{"formula": "bare (110) face of tungsten", "case": "chlorotrimethylsilane adsorbed, 1.13 nm² cell", "xc": "r2SCAN+rVV10", "change in the cell's dipole moment on adsorption (positive if its positive end points outward) [e Å]": 0.76, "work function change upon adsorption [eV]": -1.22, "shift in the adsorption energy due to zero-point vibrations [eV]": -0.01, "harmonic-limit adsorption entropy at 250 °C, 1 bar [J/(mol K)]": -149}
{"formula": "amorphous InGaZnO_x (In/Ga/Zn molar ratio 4/1/1)", "case": "In atom (bonded to 5 O at 2.09 to 2.24 Å), defect-free, quenched sample 4", "xc": "LAK on r2SCAN geometries", "remark": "such values missed their lab check, which had only other elements; a learned potential made the glass", "¹¹⁵In C_Q [MHz]": 182}
{"formula": "amorphous In-Ga-Zn oxide (In:Ga:Zn = 4:2:3)", "case": "O atom (bonded to 1 In, 1 Ga and 1 Zn; 3.99 Å from the defect) at an O vacancy holding one H (charge +1; as H on metal; the missing O was bonded to 3 In and 1 Zn; nearest metals In at 1.9 Å, Zn at 2.0 Å, In at 2.5 Å, In at 3.1 Å and Zn at 3.5 Å)", "xc": "HSE06 on r2SCAN geometries", "remark": "such values missed their lab check; a learned potential made the glass", "NQCC C_Q for ¹⁷O [MHz]": 4.38}
{"formula": "Mo/o-Hf0.5Zr0.5O2/Mo stack in short circuit ((001)-oriented Pca2_1 film, (110)-oriented metal)", "case": "8 cation planes thick, ordered alloy, bcc Mo strained to fit the film, abrupt single-domain model, polarization counted from cubic fluorite, with 1/6 O removed for each outermost cation at its top interface, polarized toward the top interface", "xc": "r2SCAN+rVV10", "remark": "not checked against measurements", "out-of-plane polarization at the film center normalized to the bulk value [%]": 99}
{"formula": "anatase TiO2 with 1 Zr for Ti in 8 formula units", "case": "(101) film at +2% biaxial strain, space group P1, the ideal anatase cell's axes, single domain at 0 K and fixed strain", "xc": "r2SCAN+rVV10 with PBEsol's Born charges and ε∞", "remark": "this method missed its lab check; the cell is polar, so this may be a frozen ferroelectric's response", "mean zero-frequency dielectric permittivity ε(0)": 61.1, "out-of-plane static dielectric constant": 54.4, "static relative permittivity along the a axis": 61.6, "zero-frequency dielectric constant for E ∥ b": 90.8, "static dielectric constant along c": 30.8}
{"formula": "scission of the Si-N bond of Si(OH)3-N(SiH3)2 (a Si3N4 model cluster) by H2PO4⁻ in aqueous solution", "case": "3 further explicit waters, etchant at 1 mol/L, associative path", "xc": "ωB97M-V/SMD//B3LYP-D4", "remark": "this method missed its lab check; ωB97M-V's Si-N barriers are far below those from measured etch rates", "Gibbs energy of activation at 25 °C taken as the largest increase from the reactants or any preceding minimum [kJ/mol]": 67.2, "log10 of the reaction rate per bond in 1/s from the Eyring equation at 25 °C with 1 M etchant": 1.0, "Eyring log(k2/M⁻¹ s⁻¹) per bond at 25 °C and infinite dilution": 1.0}
{"formula": "adsorbate-free Mo (110) facet", "case": "As atom (bonded to 4 Mo of the surface) of reacted AsH3 (split into As (on Mo) and 3 × H (on Mo)), coverage 0.89 per nm²", "xc": "PBEsol ΔSCF on r2SCAN+rVV10 geometries", "remark": "not checked against measurements; other products may be lower", "arsenic 3d5/2 core-electron binding energy shift (ΔCEBE) from As bonded to 3 H in gaseous AsH3, after addition of the work function of the surface without adsorbate [eV]": -3.87}
{"formula": "gas-phase reaction V(OH)3⁻ → V(OH)2 + OH⁻", "xc": "ωB97M-V//ωB97X-D3(BJ)", "remark": "not checked against measurements", "dissociation energy D_0 [eV]": 3.06}
{"formula": "AlH2(N(CH3)2) adsorbed on Al-terminated Al3Ti(110)", "xc": "r2SCAN+rVV10//rev-vdW-DF2", "remark": "the same calculation in rev-vdW-DF2 missed its lab check on binding energies; some starts fell apart, so it may be short-lived", "harmonic Gibbs free energy of adsorption at 10 Pa and 200 °C [eV]": -1.13, "harmonic Gibbs free energy of adsorption at 10 Pa and 300 °C [eV]": -0.85, "harmonic Gibbs free energy of adsorption at 10 Pa and 400 °C [eV]": -0.58}
{"formula": "amorphous indium gallium oxide with an atomic In:Ga ratio of 1:5", "case": "O atom (bonded to 1 In and 2 Ga; 2.55 Å from the defect) at an O vacancy holding two H (charge +2; as one H on metal and a hydroxyl; the missing O was bonded to 1 In and 3 Ga; nearest metals Ga at 1.9 Å, Ga at 2.2 Å, Ga at 2.3 Å, In at 2.5 Å and Ga at 3.6 Å)", "xc": "r²SCAN", "remark": "not checked against measurements; a learned potential made the glass; without the cell's charged background, about 0.2 eV higher per unit of positive charge; with the core hole its sign may differ", "O 1s binding energy shift in the initial-state approximation, relative to the O mean in the pristine film [eV]": 0.14, "O 1s BE shift (initial state only, same atom, defective minus pristine) [eV]": 0.17}
{"formula": "single manganese solute atom on a substitutional site 2.1 Å below the (111) surface of copper", "xc": "RPBE on rescaled rev-vdW-DF2 geometries", "remark": "the same calculation in rev-vdW-DF2 missed its lab check on pure metals", "substitution energy relative to an isolated Mn atom and bulk Cu [eV]": -2.94, "seg. energy (ref. like site at depth 4.1 Å, negative favors this site) [eV]": 0.02}
{"formula": "pristine α-Al2O3(0001)", "case": "F atom (in F4W; bonded to W, and to Al of the surface) of reacted WF6 (split into F4W (on Al and O) and 2 × F (on Al)), coverage 0.73 per nm²", "xc": "HSE06 ΔSCF on r2SCAN+rVV10 geometries", "remark": "not checked against measurements; other products may be lower", "F 1s core-electron binding energy shift (ΔCEBE) relative to F bound to W in an isolated WF6 molecule [eV]": -2.09}